Q: What does G₀W₀@r2SCAN give for InGa$_3$(BO$_3$)$_4$ in R32 (gap: G0W0)?
A: The calculated minimum direct G0W0 band gap without excitonic effects is 5.64 eV.

Q: What does G₀W₀@r2SCAN give for Li$_3$VO$_4$ in Pmn2$_1$ (gap: G0W0)?
A: The calculated minimum direct G0W0 band gap without excitonic effects is 7.06 eV.